First-principles data

Ti2TaPt (P42/mmc) was studied in r²SCAN, where its volume dependence of the magnetic moment, ∂ln m/∂ln V equals 3.26 and its bulk modulus (K) equals 192 GPa. Within r²SCAN, HfMnRuRh (F-43m) is found to have a volume dependence of the magnetic moment, ∂ln m/∂ln V of 0.52 and a bulk modulus (K) of 190 GPa.